Simulation summary

Formula, System, Theory, Remark, Result
"SiO₂(101) (α-cristobalite, single SiOH: 4.9 nm⁻²)", "C atom (in C13H17Hf; bonded to 3 H and C; one of 2 alike) of the adsorbed product of the step O-H* + Hf(MeCp)2Me(OMe) → O-Hf(MeCp)2Me* + MeOH, at a coverage of 0.61/nm²", HSE06 ΔSCF on r2SCAN+rVV10 geometries, "its lab check passed, but had no case like this; the product may have lower forms", "core-level C 1s binding energy (from the vacuum level of the adsorbate-free surface, calibrated to one measured line) 290.20 eV"
"hydroxylated monoclinic HfO2(-111), with 2.3 terminal OH and 2.3 bridging OH per nm²", "C atom (bonded to O, and to Hf of the surface) of intact adsorbed CO, coverage 0.76 per nm²", HSE06 ΔSCF on r2SCAN+rVV10 geometries, "its lab check passed, but had no case like this; less sure, as electrons probably drifted into a level that the hole pulls down", "core-level C 1s binding energy (from the vacuum level of the adsorbate-free surface, calibrated to one measured line) 294.31 eV"
(2×2)-O_hcp/Ru(0001) at θ_O = 0.25, "C atom (in C7H5O2Ru; bonded to H, 2 C and Ru; one of 5 alike) of reacted RuCpEt(CO)2 (split into C7H5O2Ru (on Ru) and C2H5 (on Ru)), at a coverage of 0.99/nm²", RPBE ΔSCF on r2SCAN+rVV10 geometries, "its lab check passed, but had no case like this; other products may be lower", "core-level C 1s binding energy (from the Fermi level, calibrated to one measured line) 284.69 eV"